{"compound": "the aqueous cleavage of the Si-H bond of SiH-H on an edge of a ten-atom cage cut from silicon and capped with H, as on a (100) face (a cluster model of silicon) by OH⁻ with N(CH3)4⁺", "system": "3 further explicit waters, etchant at 1 mol/L, its parts already together, an alternative to the lowest path found, associative path", "method": "LC-ωPBE-D3(BJ)/SMD//B3LYP-D4", "remark": "this method missed its lab check", "Gibbs energy barrier at 25 °C (largest rise from the reactants or any minimum reached first) [kJ/mol]": 59.2}
{"compound": "aqueous Hf(OH)3-OHf(OH)3 + HF2⁻ reaction (Hf–O cleavage, HfO2 cluster model)", "system": "with 6 extra explicit water molecules and 1 M etchant, route where the new group first attaches to the metal", "method": "ωB97M-V/C-PCM//B3LYP-D4", "remark": "this method missed its lab check; the metal has fewer neighbors than in many solids, so may react far more easily than its film; the metal may hold too few waters; ωB97M-V's barriers on metals are below measured ones; forms with a further bridge, which can be much lower, were left out", "Gibbs energy barrier at 25 °C (largest rise from the reactants or any minimum reached first) [kJ/mol]": 58.8, "log10 of the Eyring rate per bond in s⁻¹ (25 °C, 1 mol/L of etchant)": 2.5}
{"compound": "the aqueous cleavage of the Si-Ge bond of SiH2(GeH3)-GeH3 (a cluster model of SiGe) by HF", "system": "2 further explicit waters, etchant at 1 mol/L, associative path", "method": "r²SCAN-D4/SMD//B3LYP-D4", "remark": "this method missed its lab check; ωB97M-V's barriers for Ge and SiGe are far above those from measured etch rates", "Gibbs energy barrier at 25 °C (largest rise from the reactants or any minimum reached first) [kJ/mol]": 100.3, "log10 of the Eyring rate per bond in s⁻¹ (25 °C, 1 mol/L of etchant)": -4.8}
{"compound": "aqueous SiH2(GeH3)-GeH3 + OH⁻ reaction (Si–Ge cleavage, SiGe cluster model)", "system": "4 additional explicit waters, etchant concentration 1 mol/L, direct mechanism with no adduct formation, alternative to the lowest-energy path located", "method": "ωB97M-V/SMD//B3LYP-D4", "remark": "this method missed its lab check; ωB97M-V's barriers for Ge and SiGe are far above those from measured etch rates", "Gibbs energy barrier at 25 °C (largest rise from the reactants or any minimum reached first) [kJ/mol]": 56.6}
{"compound": "the aqueous cleavage of the Ge-N bond of GeF3-NH2 (a cluster model of the oxidised surface of a nitride of Ge) by F⁻", "system": "3 further explicit waters, etchant at 1 mol/L, associative path", "method": "PBE0-D3(BJ)/SMD//B3LYP-D4", "remark": "this method missed its lab check", "Gibbs energy barrier at 25 °C (largest rise from the reactants or any minimum reached first) [kJ/mol]": 70.4, "log10 of the Eyring rate per bond in s⁻¹ (25 °C, 1 mol/L of etchant)": 0.5}
{"compound": "aqueous-phase oxidation of the silicon–germanium bond in Si(GeH3)3-GeH3 (a model cluster for SiGe) using H2O2 as the oxidant along with HCl", "system": "1 mol dm⁻³ preassociated etchant, 3 further water molecules treated explicitly, oxidation in one elementary step", "method": "PBE0-D3(BJ)/SMD//B3LYP-D4", "remark": "this method missed its lab check; ωB97M-V's barriers for Ge and SiGe are far above those from measured etch rates", "Gibbs energy barrier at 25 °C (largest rise from the reactants or any minimum reached first) [kJ/mol]": 135.0, "log10 of the Eyring rate per bond in s⁻¹ (25 °C, 1 mol/L of preassociated etchant)": -10.9}
{"compound": "aqueous cleavage of the Si-N bond of SiCl(OH)2-NHSiH3 (a cluster model of nitride with leftover Cl) by H2PO4⁻", "system": "associative attack at 1 molar etchant, with 3 more water molecules included explicitly", "method": "r²SCAN-D4/SMD//B3LYP-D4", "remark": "this method missed its lab check; ωB97M-V's Si-N barriers are far below those from measured etch rates", "Gibbs energy barrier at 25 °C (largest rise from the reactants or any minimum reached first) [kJ/mol]": 17.2, "log10 of the Eyring rate per bond in s⁻¹ (25 °C, 1 mol/L of etchant)": 9.8}
{"compound": "hydrolytic cleavage of the silicon–nitrogen bond of the SiCN model compound Si(NH2)3-NHSi(CH3)3 facilitated by aqueous H3PO4", "system": "3 additional explicit H₂O, etchant at 1 mol L⁻¹, alternative pathway (associative) rather than the lowest found", "method": "ωB97M-V/C-PCM//B3LYP-D4", "remark": "this method missed its lab check; rough, as a constrained structure stands in for a saddle; ωB97M-V's Si-N barriers are far below those from measured etch rates", "Gibbs energy barrier at 25 °C (largest rise from the reactants or any minimum reached first) [kJ/mol]": 43.4}
{"compound": "Si–O bond cleavage in Si(OSiH3)(OH)2-OSiH3 (a cluster model of SiO2) by H3PO4 together with H3O⁺ in aqueous solution", "system": "3 more waters included explicitly, 1 mol dm⁻³ etchant with its components already associated, proceeds associatively, not by the lowest path found", "method": "PBE0-D3(BJ)/SMD//B3LYP-D4", "remark": "this method missed its lab check", "Gibbs energy barrier at 25 °C (largest rise from the reactants or any minimum reached first) [kJ/mol]": 78.4}
{"compound": "aqueous In(NH2)2(NH3)-NHIn(NH2)2(NH3) + HF2⁻ reaction (In–N cleavage, InN cluster model)", "system": "with 3 extra explicit water molecules and 1 M etchant, route where the new group first attaches to the metal", "method": "ωB97M-V/C-PCM//B3LYP-D4", "remark": "this method missed its lab check; the metal has fewer neighbors than in many solids, so may react far more easily than its film; the metal may hold too few waters; ωB97M-V's barriers on metals are below measured ones; forms with a further bridge, which can be much lower, were left out", "Gibbs energy barrier at 25 °C (largest rise from the reactants or any minimum reached first) [kJ/mol]": 51.1, "log10 of the Eyring rate per bond in s⁻¹ (25 °C, 1 mol/L of etchant)": 3.8}
{"compound": "the aqueous cleavage of the Si-Si bond of SiH(OH)-SiH2 in the ring SiH(OH)(SiH2)5 (a cluster model of amorphous silicon) by HF", "system": "3 further explicit waters, etchant at 1 mol/L, associative path", "method": "ωB97M-V/SMD//B3LYP-D4", "remark": "this method missed its lab check", "Gibbs energy barrier at 25 °C (largest rise from the reactants or any minimum reached first) [kJ/mol]": 76.8, "log10 of the Eyring rate per bond in s⁻¹ (25 °C, 1 mol/L of etchant)": -0.7, "log10 of the second-order Eyring rate constant per bond in L mol⁻¹ s⁻¹ (25 °C, dilute limit)": -0.7}
{"compound": "Si-H bond cleavage in SiH(SiH3)(OH)-H (Si cluster model) by aqueous F⁻", "system": "associative attack at 1 molar etchant, with 3 more water molecules included explicitly", "method": "LC-ωPBE-D3(BJ)/SMD//B3LYP-D4", "remark": "this method missed its lab check", "Gibbs energy barrier at 25 °C (largest rise from the reactants or any minimum reached first) [kJ/mol]": 92.0, "log10 of the Eyring rate per bond in s⁻¹ (25 °C, 1 mol/L of etchant)": -3.3}
{"compound": "aqueous H2O2–F⁻ oxidation of the Si–Si bond of Si(SiH3)3–SiH3 as a molecular model of silicon", "system": "3 further explicit H2O molecules, [etchant] 1 M, preassociated, alternative path, multistep oxidation pathway", "method": "LC-ωPBE-D3(BJ)/SMD//B3LYP-D4", "remark": "this method missed its lab check", "Gibbs energy barrier at 25 °C (largest rise from the reactants or any minimum reached first) [kJ/mol]": 123.7}
{"compound": "aqueous cleavage of the Si-Si bond of SiH2(NH2)-SiH3 (a cluster model of silicon-rich nitride) by water", "system": "microsolvated by 3 additional waters, in pure water, associative channel, not the lowest located", "method": "r²SCAN-D4/SMD//B3LYP-D4", "remark": "this method missed its lab check", "Gibbs energy barrier at 25 °C (largest rise from the reactants or any minimum reached first) [kJ/mol]": 73.2}
{"compound": "the aqueous cleavage of the Si-N bond of SiF3-NHSiF3 (a cluster model of silicon nitride) by F⁻", "system": "3 further explicit waters, etchant at 1 mol/L, associative path", "method": "r²SCAN-D4/SMD//B3LYP-D4", "remark": "this method missed its lab check; ωB97M-V's Si-N barriers are far below those from measured etch rates", "Gibbs energy barrier at 25 °C (largest rise from the reactants or any minimum reached first) [kJ/mol]": 41.6, "log10 of the Eyring rate per bond in s⁻¹ (25 °C, 1 mol/L of etchant)": 5.5}
{"compound": "the aqueous cleavage of the Si-O bond of SiF3-OSiH3 (a cluster model of SiO2) by acetic acid", "system": "3 further explicit waters, etchant at 1 mol/L, associative path", "method": "LC-ωPBE-D3(BJ)/SMD//B3LYP-D4", "remark": "this method missed its lab check", "Gibbs energy barrier at 25 °C (largest rise from the reactants or any minimum reached first) [kJ/mol]": 53.9, "log10 of the Eyring rate per bond in s⁻¹ (25 °C, 1 mol/L of etchant)": 3.4}